Simulation summary

compound & symmetry & system & method & result & experiment \\
\hline
In2SeS & P-6m2 & biaxial ε∥ = +1%, (0001) plane & r2SCAN+D3(BJ) & cell length a 3.985 angstrom; lattice parameter c 16.52 angstrom; D_calc 4.979 g/cm³; mean distance to the closest neighbouring atom 2.592 angstrom; shortest Se–X distance (X in the first shell) 2.634 angstrom; maximum first-shell bond length around selenium 2.635 angstrom & - \\
Fe2SeTe & P-6m2 & - & PBEsol & cell length a 3.879 angstrom; lattice parameter c 4.936 angstrom; D_calc 8.216 g/cm³; mean distance to the closest neighbouring atom 2.454 angstrom; shortest Te–X distance (X in the first shell) 2.586 angstrom; maximum first-shell bond length around tellurium 2.586 angstrom & - \\
15R-ZnS & - & uniaxially strained by +1% along [1-100] & PBE & cell length a 3.874 angstrom; lattice parameter c 47.13 angstrom; D_calc 3.990 g/cm³; mean distance to the closest neighbouring atom 2.359 angstrom; shortest S–X distance (X in the first shell) 2.358 angstrom; maximum first-shell bond length around sulfur 2.366 angstrom & unstrained ZnS (15R, R3m): a = 3.82, c = 46.8 Å (hexagonal axes); unstrained ZnS (phase not stated): density = 4.08 g/cm³ (CVD material) \\
intermetallic AuCu5Sn4Bi2 & Cm & biaxial ε∥ = -0.75%, (001) plane & r2SCAN & cell length a 22.19 angstrom; unit-cell edge length b 4.215 angstrom; lattice parameter c 5.170 angstrom; D_calc 9.666 g/cm³; mean distance to the closest neighbouring atom 2.644 angstrom; shortest Au–X distance (X in the first shell) 2.578 angstrom & - \\
Ag3Zn3Ge2 & Pmm2 & +1.6% biaxial strain in the (001) plane & r2SCAN & cell length a 4.676 angstrom; unit-cell edge length b 5.882 angstrom; lattice parameter c 4.855 angstrom; D_calc 8.269 g/cm³; mean distance to the closest neighbouring atom 2.771 angstrom; shortest Zn–X distance (X in the first shell) 2.752 angstrom & - \\
potassium cobalt aluminum fluoride (K2CoAlF7) & Imma & - & PBE+U & cell length a 7.521 angstrom; unit-cell edge length b 10.51 angstrom; lattice parameter c 7.919 angstrom & - \\
La2RuAlO6 & P4/mmm & at 4 GPa & PBE & cell length a 5.502 angstrom; lattice parameter c 3.817 angstrom; D_calc 7.211 g/cm³; mean distance to the closest neighbouring atom 2.052 angstrom & - \\
ScGaN2 & C2/m & +1% biaxial strain in the (001) plane & PBE & cell length a 10.42 angstrom; unit-cell edge length b 3.147 angstrom; lattice parameter c 5.355 angstrom; D_calc 5.473 g/cm³; mean distance to the closest neighbouring atom 2.164 angstrom; shortest Sc–X distance (X in the first shell) 2.157 angstrom & - \\